Simulation summary

[GGA-PBEsol] α-cristobalite SiO2(101) with a single-silanol density of 4.9 nm⁻², band of the Si-O stretch of OH bonded to Si (mixed with the motion of the slab's own bonds; the higher in wavenumber of 2 such; 2 modes per cell) at the reacting site before the step O-HfCl3* + MeNH2 → O-HfCl2(NHMe)* + HCl (earlier: HfCl4 binds at O-H and loses Cl as HCl), cell covering 1.6 square nanometres (remark: not checked against measurements): absolute IR intensity A per cell (E-field perpendicular to the surface) = 4.5 km/mol
[r²SCAN+rVV10] amorphous InGaZnO4 with 6.9 OH/nm², band of the bend of OH bonded to Hf and In (the higher in wavenumber of 2 such; one mode per cell) at the reacting site before the step O-H* + O-HfCl3* → (O)2HfCl2* + HCl (earlier: HfCl4 binds at O-H and loses Cl as HCl), cell covering 1.2 square nanometres (remark: not checked against measurements; one small patch, and a learned potential made the glass): absolute IR intensity A per cell (E-field perpendicular to the surface) = 15 km/mol
[GGA-PBEsol] dimerized Si(100)-(2×1) slab with one Si–NH2 and one Si–H bond per dimer (all Si–NH2 on the same side of the row), band of the symmetric N-H stretch of NH2 bonded to Si (the lower in wavenumber of 2 such; one mode per cell) at the reacting site after the step N-H* + MoO2Cl2 → N-MoO2Cl* + HCl, cell covering 1.2 square nanometres (remark: not checked against measurements; the product may have lower forms): absolute IR intensity A per cell (E-field perpendicular to the surface) = 2.6 km/mol
[GGA-PBEsol] β-Si3N4(0001) with 6.0 NH2 and 6.0 NH per nm², band of the wag of NH2 bonded to Hf (mixed with the torsion of NH2 bonded to Hf; 3 modes per cell) at the reacting site after the step N-HfCl(NH2)2* + NH3 → N-Hf(NH2)3* + HCl (earlier: HfCl4 binds at N-H and loses Cl as HCl, then NH3 replaces the grafted group's Cl with NH2, releasing HCl (twice)), 1.5 nm² cell (remark: not checked against measurements; the product may have lower forms; less sure, as it couples to atoms that were held; rough, from few k-points): per-cell infrared absorption intensity summed over x and y in the surface plane = 330 km/mol
[rev-vdW-DF2] hydroxylated α-Al2O3(0001) surface with 15.3 bridging OH groups per nm², band of the antisymmetric Si-O stretch of O bonded to C and Si (one mode per cell) at the reacting site after the step O-H* + SiPh(OMe)3 → O-SiPh(OMe)2* + MeOH, cell covering 1.4 square nanometres (remark: not checked against measurements; the product may have lower forms): absolute IR intensity A per cell (E-field perpendicular to the surface) = 4.1 km/mol
[r²SCAN+rVV10] half a monolayer of O in threefold-hollow sites on W(110), 2×1, band of the C-H stretch of CH3 bonded to N (the lower in wavenumber of 2 such; one mode per cell) at the reacting site after the step SiMe3(NMe2) → SiMe3* + NMe2*, cell covering 1.1 square nanometres (remark: not checked against measurements; the product may have lower forms): absolute IR intensity A per cell (E-field perpendicular to the surface) = 5.0 km/mol
[rev-vdW-DF2] Ge(100)-(2×1) with the dangling bond of each dimer atom saturated by H, band of the Ge-N stretch of N bonded to two C and Ge (mixed with the symmetric N-C stretch of CH3 bonded to N; one mode per cell) at the reacting site after the step Ge-H* + SiMe3(NMe2) → Ge-NMe2* + SiHMe3, cell covering 1.3 square nanometres (remark: not checked against measurements; the product may have lower forms): absolute IR intensity A per cell (E-field perpendicular to the surface) = 5.7 km/mol
[rev-vdW-DF2] pristine Al(111), band of the skeletal bend at C bonded to three C and Ru (the lower in wavenumber of 2 such; 2 modes per cell) at the reacting site after the step Ru(dmbd)(CO)3 → Ru(dmbd)(CO)2* + CO* (dmbd = 2,3-dimethylbutadiene), cell covering 1.1 square nanometres (remark: not checked against measurements; the product may have lower forms): absolute IR intensity A per cell (E-field perpendicular to the surface) = 1.8 km/mol
[rev-vdW-DF2] pristine Ru(0001), band of the wag of CH2 bonded to C and three Ru (one mode per cell) at the reacting site before the step Et* → CH2=CH2* + H* (earlier: Et is adsorbed alone), cell covering 1.0 square nanometres (remark: not checked against measurements): absolute IR intensity A per cell (E-field perpendicular to the surface) = 1.6 km/mol
[GGA-PBEsol] amorphous HfO2 with 6.7 OH/nm², band of the torsion of OH bonded to Hf (mixed with the antisymmetric Hf-O stretch of OH bonded to two Hf; the lower in wavenumber of 2 such; one mode per cell), cell covering 1.2 square nanometres (remark: not checked against measurements; one small patch, and a learned potential made the glass; less sure, as it couples to atoms that were held; rough, from few k-points): per-cell infrared absorption intensity summed over x and y in the surface plane = 85 km/mol
[GGA-PBEsol] hydroxylated m-ZrO2(-111) with 4.5 bridging OH/nm², band of the bend of OH bonded to Hf and two Zr (the higher in wavenumber of 2 such; one mode per cell) at the reacting site after the step O-H* + O-HfCl3* → (O)2HfCl2* + HCl (earlier: HfCl4 binds at O-H and loses Cl as HCl), cell covering 1.3 square nanometres (remark: not checked against measurements; the product may have lower forms): absolute IR intensity A per cell (E-field perpendicular to the surface) = 57 km/mol
[rev-vdW-DF2] fluorinated hexagonal La2O3(0001), with 15.0 F per nm², band of the antisymmetric La-F stretch of F bonded to three La (mixed with the antisymmetric La-F stretch of F bonded to four La; La-F stretch of F bonded to three La; 4 modes per cell), 1.2 nm² cell (remark: not checked against measurements; one of several forms of this termination; less sure, as it couples to atoms that were held): absolute IR intensity A per cell (E-field perpendicular to the surface) = 2.0 km/mol